According to DFT (r2SCAN), an ordered alloy with Bi substituting for 1 of 16 Si atoms in Si (elemental silicon) (Fd-3m) (F-43m Si15Bi cell, zero net charge, [111] tensile loading, transverse and shear stresses relaxed) has a transverse strain (perpendicular to the load and to [1-10], at 1% tensile strain) of -0.2 %, a transverse strain (perpendicular to the load and to [1-10], at 2.5% tensile strain) of -0.6 %, a transverse strain (perpendicular to the load and to [1-10], at 5% tensile strain) of -1.1 %, a transverse strain (perpendicular to the load and to [1-10], at 7.5% tensile strain) of -1.4 %, a transverse strain (perpendicular to the load and to [1-10], at 10% tensile strain) of -1.6 % and a transverse strain (perpendicular to the load and to [1-10], at 12.5% tensile strain) of -1.8 %. According to r2SCAN ΔSCF, a Zn atom (neighbours O at 1.98, 2.00, 2.11, 2.14 and 2.24 Å; nearest metal Ga at 2.85 Å; 2.56 Å from the defect) at interstitial H (charge +1; as a hydroxyl; nearest metals Ga at 2.4 Å, In at 2.5 Å, Zn at 2.6 Å, In at 2.6 Å and Zn at 3.0 Å) in a-In–Ga–Zn–O with cation ratio In:Ga:Zn = 2:1:1 (remark: not checked against measurements; a learned potential made the glass; without the cell's charged background, about 0.2 eV higher per unit of positive charge) has a core-level Zn 2p binding-energy shift (relative to its element's mean in the defect-free film) of 0.15 eV. At the r2SCAN+rVV10 level, a C atom (bonded to 3 C and Y; one of 3 alike) of gaseous tris(methylcyclopentadienyl)yttrium (Y(MeCp)3) (molecule in isolation) shows a shortest bond length C-C of 1.41 Å, a longest bond length C-C of 1.50 Å and a bond length C-Y of 2.69 Å. At the DFT-PBEsol level, randomly placed interstitial N atoms in Al3Sc (Pm-3m) (2.9 per 100 lattice sites) shows a density of 3.10 g/cm³ and a volume change from the perfect crystal with as many sites (uncertain by 0.5 points or more) of 0.6 %. At the r2SCAN with HSE06 band edges level, a substitutional B atom (BC) in C (carbon) (Fd-3m) (μi = μi(pure element) for every species) (remark: not checked against measurements) shows a formation energy with Fermi level in mid gap of -0.65 eV and a most stable charge with Fermi level in mid gap of -1 e. At the transition-state theory on optB88-vdW//r2SCAN+rVV10 level, the reaction Mo(CO)5* + H2 → Mo(CO)5(H2) (which leaves the surface) on amorphous MoO3 with 4.1 OH per nm² (a model of molybdenum's native oxide), carrying the product of Mo(CO)6 → Mo(CO)5* + CO (1.46 nm² slab cell, gas phase at 10 Pa) (remark: not checked against measurements; from a constrained structure, not a true saddle; one patch of a glass that a learned potential made; the precursor's own reaction is doubtful; with estimated vibrations) shows a Arrhenius activation energy of the reaction from the adsorbed state (250 °C) of 0.75 eV, a log10 of the rate constant of the reaction from the adsorbed state in s⁻¹ (250 °C) of 5.1 and a log10 of the reaction probability per collision (250 °C) of -7.8. According to r2SCAN with semicore states, an In atom (bonded to 5 O at 2.12 to 2.23 Å) in amorphous In2O3 (defect-free, quenched sample 2) (remark: such values missed their lab check, which had only other elements; a learned potential made the glass; the sign means little, as η is near 1) has a quadrupole coupling C_Q of ¹¹⁵In of 154 MHz. According to PBEsol on r2SCAN geometries, Ru on Ta's site in Ta4N3 (I4/mmm) (an ordered alloy, the lowest of the inequivalent sites, rich limits set by the pure elements or spontaneous vacancies, ignoring other compounds) (remark: not checked against measurements) has a solution energy (Ta-rich, Ru from bulk Ru) of 2.14 eV and a solution energy (N-rich, Ru from bulk Ru) of 1.13 eV. According to HISS, low-density amorphous InGaZnO4 (mass density 4.75 g/cm³) containing an F_i defect (fluoride site at q = -1, F–Zn bond lengths 1.94 and 2.05 Å, Fermi level at the CBM, referenced to ½F2) (remark: a learned potential made the glass; not checked against measurements; one site in one model) has a formation energy (charge -1) of -3.64 eV. According to r2SCAN+rVV10, the 180° domain wall on (21-30) in wurtzite SiC (an IDB* with a kink every 2½ cells, whose step moves those kinks, at -2% biaxial strain across the polar axis) (remark: not checked against measurements) has a wall energy of 595 mJ/m², a barrier for the whole wall to move one step of 424.8 mJ/m², a field that removes the barrier for the whole wall to move at 0 K of 38 MV/cm and a change in polarization across the wall of 400.5 μC/cm². At the ωB97M-V/SMD//B3LYP-D4 with no outer waters level, the [MnO2(OH)2] species in an aqueous medium (tetrahedral, doublet) shows a HOMO energy of -11.211 eV, a LUMO energy (may be a diffuse state) of -2.744 eV, a continuum solvation energy of -48.0 kJ/mol and a dipole moment of 4.13 D. At the HSE06 on r2SCAN geometries level, an In atom (with a share of the trapped electrons; neighbours O at 2.08, 2.10, 2.19, 2.27 and 2.38 Å; nearest metal In at 3.05 Å; 5.49 Å from the defect) at interstitial H (charge -1; as a hydroxyl; nearest metals In at 2.6 Å, Ga at 2.6 Å, In at 2.8 Å, In at 2.8 Å and In at 3.1 Å) in amorphous InGaO_x (In/Ga = 3/1) (remark: such values missed their lab check, which had only other elements; a learned potential made the glass; it may ionize in a larger cell; metals trap two of the electrons, and in HSE06 such forms are almost never as stable as charge +1; includes a lasting rearrangement of the glass) shows a quadrupole coupling C_Q of ¹¹⁵In of -244 MHz and a field-gradient asymmetry η of 0.67. According to PBE0-D3(BJ)//ωB97X-D3(BJ), gaseous BF3(NCMe) (name: (acetonitrile)trifluoroboron) (remark: not checked against measurements; the double hybrid and the other functionals disagree) has a vertical ionization energy of 12.74 eV. According to B2GP-PLYP-D3(BJ)//ωB97X-D3(BJ), the RhS + S⁻ channel of DEA to gaseous RhS2 (remark: not checked against measurements; a ground state's spin is unsure; a species has a lower, rearranged form) has a thermochemical threshold energy at 0 K of 1.39 eV. According to CCSD(T)//ωB97X-D3(BJ), the gas-phase dissociative ionization e⁻ + HCOCl → HCO⁺ + Cl + 2 e⁻ (remark: not checked against measurements) has a thermochemical threshold energy at 0 K of 11.60 eV. At the harmonic transition-state theory on r2SCAN+rVV10//rev-vdW-DF2 level, AlH(CH3)2Cl(ads) → AlH(CH3)2(ads) + Cl(ads) on IrAl(110) with mixed Al/Ir termination (remark: the same calculation in rev-vdW-DF2 missed its lab check on barriers; a bond is so stretched that an adsorbate may be little more than its pieces) shows a log10 of the forward rate constant in s⁻¹ (200 °C) of 10.1, a log10 of the forward rate constant in s⁻¹ (300 °C) of 10.6, a log10 of the forward rate constant in s⁻¹ (400 °C) of 11.0 and a log10 of the backward rate constant in s⁻¹ (300 °C, per site at unit coverages) of 11.1.